Simulation summary

Q: What does r2SCAN meta-GGA give for a (1 0 3)-oriented SmPdSb2 surface (P4/nmm)?
A: The surface formation energy is 0.81 J/m^2.

Task: estimate the r2SCAN meta-GGA result for the (321) surface of CuAl2-type Ta2Ni (I4/mcm) (no spin).
Answer: surface formation energy 2.96 J/m^2

Q: What does rev-vdW-DF2 give for Al4C2SeS (P3m1)?
A: The mass density is 3.13 g/cm^3 and the signed distance to the hull of all other phases (positive above) is 2 meV per atom.

Task: estimate the r2SCAN+rVV10 result for Ti2VTe4 (C2/m).
Answer: daylight transmittance at a film thickness of 10 nm 40 %, localized surface plasmon resonance quality factor −ε_1/ε_2 at 633 nm 0.00, power reflection coefficient at 633 nm 35 %, reflectance difference between polarizations at 633 nm 5 points, mean imaginary relative permittivity ε″ due to interband transitions in the 800–2500 nm range 13.6 and spectrally averaged (700–1350 nm) volume-normalised absorption of a small nanosphere in water 5.1 μm² per μm³